DFT results

When an interstitial carbon atom in α-Al₂O₃ (R3̄c, no. 167) (charge +3, spin 1/2, about C1 symmetry, nucleus: O with 1 C at 1.36 Å and 3 Al at 1.91 to 2.17 Å, 1.36 Å from the atom with the most spin) is calculated with PBEsol on HSE06 geometries (remark: a lower, rearranged state exists), the ¹⁷O A_iso is -31.1 MHz, the ¹⁷O axial hyperfine parameter b with A∥ = a + 2b is -14.4 MHz, the electric quadrupole interaction constant eQV_zz/h of O-17 is -7.03 MHz and the spin density integrated over the atom's Voronoi cell is 0.078 electrons. We ran rev-vdW-DF2//r²SCAN+rVV10 on the reaction MoO2Cl2 → MoO2Cl* + Cl* at a full inhibitor layer of methanesulfonic acid (bound by MeSO3H → CH3SO3* + ½ H2; 5.9 per nm²) on bare Mo(110) surface (1.54 nm² surface unit cell) (remark: not checked against measurements; the inhibitors move aside, over an unknown barrier; the top may be a constrained point on the way into the layer) and found that its saddle-point energy relative to the isolated reactants is 0.47 eV. We ran PBE0-D3(BJ)//ωB97X-D3(BJ) on gaseous OsF3⁻ (quintet, anion of: osmium trifluoride) and found that its E(triplet) − E(quintet) is 0.30 eV. When acetic acid adsorbed on α-cristobalite SiO2(101) with 4.9 F per nm² (non-dissociative adsorption, θ = 0.61 nm⁻²) is calculated with HSE06-D3//r²SCAN+rVV10 (remark: not checked against measurements), the Ead (negative values indicate attraction to the surface) is -0.50 eV. We ran LAK on r²SCAN geometries on an O atom (bonded to 1 In, 2 Ga and 1 Zn; 2.69 Å from the defect) at an O vacancy holding one H (charge -1; as H on metal; the missing O was bonded to 2 Ga and 1 Zn; nearest metals Ga at 1.9 Å, Zn at 2.1 Å, Ga at 2.7 Å, Ga at 3.1 Å and Zn at 3.4 Å) in non-crystalline InGaZnO₄ (remark: such values missed their lab check; a learned potential made the glass; it may ionize in a larger cell; metals trap two of the electrons, and in HSE06 such forms are almost never as stable as charge +1) and found that its ¹⁷O quadrupole coupling constant (C_Q) is 2.98 MHz. We ran ωB97M-V//r²SCAN+rVV10 on trichloro(cyclopentadienyl)hafnium adsorbed on hydroxylated m-ZrO₂(1̄11) with 4.5 × 10¹⁴ bridging OH/cm² (1.33 nm² surface unit cell) (remark: not checked against measurements; includes a rearrangement of the surface) and found that its adsorption energy for molecular (undissociated) adsorption, negative if favorable is -3.18 eV. When thermal ALD of Rh on Rh(211) from [RhCl(CO)2]2, then H2 (doses: 10 Pa for 2 s then 100 Pa for 10 s, with 5 s purges) is calculated with a mean-field microkinetic model on RPBE//rev-vdW-DF2 (worse than guessing on published processes) (remark: this model missed its lab check; every site acts as a step edge in the model; the model has no sink for the precursor's carbon, so any that stays limits growth), the minimum temperature of the ALD window, scanned from 50 to 400 °C is 50 °C. We ran PBEsol on the band of the umbrella of CH3 bonded to N (mixed with the antisymmetric deformation of CH3 bonded to Si; 2 modes per cell) at the reacting site after the step N-H* + SiMe3(NMe2) → N-SiMe2(NMe2)* + CH4 on (0001) surface of β-Si₃N₄ bearing 6.0 NH₂ and 6.0 NH per square nanometer (1.5 nm² supercell) (remark: not checked against measurements; the product may have lower forms; rough, from few k-points) and found that its absolute IR intensity A per cell (E ∥ surface, both directions summed) is 3.1 km/mol.